According to HSE06@PBE, Cd2HgZn2S5 (space group Cm) has a calculated widest gap in the density of states around EF of 1.552 eV and a calculated highest occupied to lowest unoccupied eigenvalue gap of 1.552 eV.

According to PBE, the neutral tantalum self-interstitial (Taᵢ) in ordered NaTa₀.₅Nb₀.₅O₃ (space group R3) (40-atom simulation cell) has a calculated widest gap in the density of states around EF of 2.534 eV and a calculated highest occupied to lowest unoccupied eigenvalue gap of 0.572 eV.

At the r²SCAN level, a substitutional tin impurity at the aluminum site (SnAl) in CuPt-type In₀.₅Al₀.₅P (25% Sn-doped) shows a calculated widest gap in the density of states around EF of 0.655 eV and a calculated highest occupied to lowest unoccupied eigenvalue gap of 0.000 eV. In the lab, In0.5Al0.5P (alloy, F-43m) shows a smallest direct gap of 2.61 eV (film, 6e+17 carriers per cm³, p-type cladding layer in laser structure, photoreflectance).

At the PBE0@PBE level, selenium (Se) (space group P3₁21) shows a calculated widest gap in the density of states around EF of 1.647 eV and a calculated highest occupied to lowest unoccupied eigenvalue gap of 1.647 eV. In experiments on Se (P3121), the band gap is 1.79 eV (hexagonal (grey, metallic), 300 K).

At the LDA level, a substitutional chlorine impurity at the sulfur site (ClS) in Li₂SrGeS₄ (space group I4̄2m) (biaxial ε∥ = +0.8% on (001), 6.25% Cl) shows a calculated widest gap in the density of states around EF of 1.288 eV and a calculated highest occupied to lowest unoccupied eigenvalue gap of 0.000 eV. Experimentally, undoped Li2SrGeS4 (tetragonal, I-42m) has a band gap of 3.75 eV.

According to PBEsol, LaYAl₂O₆ (space group R32) has a calculated widest gap in the density of states around EF of 4.550 eV and a calculated highest occupied to lowest unoccupied eigenvalue gap of 4.550 eV.

According to PBE, neutral niobium on the sodium site (NbNa) in ordered Na₀.₅Li₀.₅NbO₃ (space group R3) (40-atom simulation cell) has a calculated widest gap in the density of states around EF of 2.316 eV and a calculated highest occupied to lowest unoccupied eigenvalue gap of 0.000 eV.

At the r²SCAN+rVV10 level, Ag₃In₂BiO₆ (space group C2/m) shows a calculated widest gap in the density of states around EF of 2.197 eV and a calculated highest occupied to lowest unoccupied eigenvalue gap of 2.197 eV.

At the r²SCAN level, a neutral potassium-site vacancy (VK) in ordered KTa₀.₅Nb₀.₅O₃ (space group Fm3̄m) (40-atom simulation cell) shows a calculated widest gap in the density of states around EF of 2.486 eV and a calculated highest occupied to lowest unoccupied eigenvalue gap of 0.000 eV. Measurements on undoped KTa0.5Nb0.5O3 (alloy) find a band gap of 3.6 eV.

At the r²SCAN0 level, a substitutional titanium impurity at the bismuth site (TiBi) in BiSbSe₂Te (space group R3m) (on 1 of 7 sublattice sites) (remark: doubtful) shows a calculated widest gap in the density of states around EF of 1.178 eV. When undoped BiSbSe2Te (phase not stated) is measured, the band gap is 0.3 eV (single crystal, approximate, bulk gap of topological insulator).

According to HSE06@PBE, a neutral Ge-on-Si antisite (6-fold site) in Ge3Si3N8 (space group R-3m) (28-atom cell) has a calculated widest gap in the density of states around EF of 3.000 eV and a calculated highest occupied to lowest unoccupied eigenvalue gap of 3.000 eV.

At the r²SCAN level, a substitutional sulfur impurity at the nitrogen site (SN) (site 1 of 8) in ordered Sn₁.₅GeSi₀.₅N₄ (space group Pm) (6.25% S-doped) shows a calculated widest gap in the density of states around EF of 0.444 eV and a calculated highest occupied to lowest unoccupied eigenvalue gap of 0.000 eV.

At the HSE06@PBE level, willemite-II Si3N4 (space group I-43d) shows a calculated widest gap in the density of states around EF of 5.558 eV and a calculated highest occupied to lowest unoccupied eigenvalue gap of 5.558 eV. In experiments on Si3N4 (amorphous), the band gap is 5.0 eV (stoichiometric).

At the r²SCAN+rVV10 level, a neutral Sb vacancy (site 1 of 2) in GeSb2Te4 (space group R3m) (28-atom cell) shows a calculated widest gap in the density of states around EF of 0.309 eV and a calculated highest occupied to lowest unoccupied eigenvalue gap of 0.000 eV.

According to HSE06, a neutral silicon-site vacancy (VSi) (site 2 of 2) in Na₂Si₂Se₅ (space group Cmcm) (36-atom simulation cell) has a calculated widest gap in the density of states around EF of 1.103 eV and a calculated highest occupied to lowest unoccupied eigenvalue gap of 1.103 eV.

At the PBE level, La2YScO6 (space group Amm2) shows a calculated widest gap in the density of states around EF of 3.354 eV and a calculated highest occupied to lowest unoccupied eigenvalue gap of 3.354 eV.